Simulation summary

Q: What does ωB97M-V//r2SCAN+rVV10 give for the reaction SiH2(g) + CH3* → CH2(SiH3)* (insertion in a surface bond) at a surface C atom on otherwise H-covered 4H-SiC(000-1) (a neighbouring C bears H, 0.98 nm² cell) (remark: not checked against measurements; a structure isn't fully relaxed)?
A: The energy of the transition state above the separated reactants is 0.71 eV.

Q: What does transition-state theory on optB88-vdW//r2SCAN+rVV10 give for the reaction N-H* + MoOF4 → N-MoOF3* + HF at a full inhibitor layer of acetylacetone (enol) (bound by Hacac + NH2* → C5H7O2* + NH3; 3.4 per nm²), less one molecule per cell, on a-Si3N4 slab terminated by NH2 (4.3 nm⁻²) and NH (4.3 nm⁻²) (1.16 nm² cell, gas at 10 Pa) (remark: not checked against measurements; its edge-sharing tetrahedra may be unusually reactive; one patch of a glass that a learned potential made; the slab has a lower form; with estimated vibrations)?
A: The Arrhenius activation energy for reaction from the adsorbed state (400 °C) is 1.81 eV, the log10[k(400 °C)/s⁻¹] for the adsorbed precursor state reacting is -0.3 and the log10 γ (γ = reaction probability per collision) at 400 °C is -8.5.

Task: estimate the r²SCAN result for an O atom (bonded to 1 Ga and 3 Zn; 3.10 Å from the defect) at an O vacancy (charge 0; the missing O was bonded to 2 In, 1 Ga and 1 Zn; nearest metals Ga at 1.4 Å, In at 2.0 Å, Zn at 2.5 Å, In at 2.7 Å and Zn at 3.2 Å) in non-crystalline InGaZnO4 (remark: not checked against measurements; a learned potential made the glass; with the core hole its sign may differ).
Answer: O 1s XPS binding energy shift (initial-state approximation) referenced to the mean of all O sites in the defect-free film 0.20 eV and ΔE_B(O 1s, initial state) with respect to the same site in the defect-free cell -0.26 eV

Q: What does PBE0-D3(BJ)//ωB97X-D3(BJ) give for gas-phase negative ion formation via e⁻ + SnOBr → SnBr⁻ + O (remark: not checked against measurements)?
A: The thermochemical threshold at 0 K is 1.90 eV.